At the r2SCAN+rVV10 level, a free-standing (111) film of 4 cation layers cut from polar orthorhombic (Pca21) ZrO2 (polar axis c, with 1 × (F⁻ added on the positive face and O replaced by F on the negative face) per 46 Å² cell) (remark: not checked against measurements) shows a mean bond length of F bound to 1 cation (at the polarization's positive face) of 1.98 Å, a mean Bader charge of F bound to 1 cation (at the polarization's positive face) of -0.75 e, a mean cation–O bond length for 2-coordinate O on the positively polarized surface of 2.00 Å, a mean QTAIM charge of O with 2 nearest-neighbour cations at the polarisation's positive face of -1.25 e, a mean cation–O bond length for 3-coordinate O on the positively polarized surface of 2.18 Å and a mean QTAIM charge of O with 3 nearest-neighbour cations at the polarisation's positive face of -1.33 e.
According to r2SCAN+rVV10, a free-standing (011) film of 6 cation layers cut from polar orthorhombic (Pca21) HfO2 (polar axis c, with 1 × (F⁻ added on the positive face and O replaced by F on the negative face) per 37 Å² cell) (remark: not checked against measurements) has a mean bond length of F bound to 1 cation (at the polarization's positive face) of 1.90 Å, a mean Bader charge of F bound to 1 cation (at the polarization's positive face) of -0.69 e, a mean cation–O bond length for 2-coordinate O on the positively polarized surface of 1.97 Å, a mean QTAIM charge of O with 2 nearest-neighbour cations at the polarisation's positive face of -1.25 e, a mean cation–O bond length for 3-coordinate O on the positively polarized surface of 2.09 Å and a mean QTAIM charge of O with 3 nearest-neighbour cations at the polarisation's positive face of -1.29 e.
At the r2SCAN+rVV10 level, an unsupported (101) nanosheet comprising 8 cationic layers of orthorhombic Pca21-Hf0.5Zr0.5O2 (polar axis c, Hf and Zr in alternate planes, with 1 × (O replaced by N on the positive face and O replaced by F on the negative face) per 37 Å² cell) (remark: not checked against measurements) shows a mean bond length of F bound to 1 cation (at the polarization's negative face) of 1.91 Å, a mean Bader charge of F bound to 1 cation (at the polarization's negative face) of -0.71 e, an average bond length d_avg of O coordinated to 3 metal atoms at the surface with negative polarization charge of 2.12 Å and an average Bader charge of O bonded to 3 cations at the negative polar face of -1.31 e.